Compound	Symmetry	Theory	Nearest neighbours (Si–As) [Å]	Nearest neighbours (Mg–As) [Å]	Nearest neighbours (Rb–As) [Å]
Rb2Mg3SiAs4	C222	r²SCAN+rVV10	2.44	2.60	3.59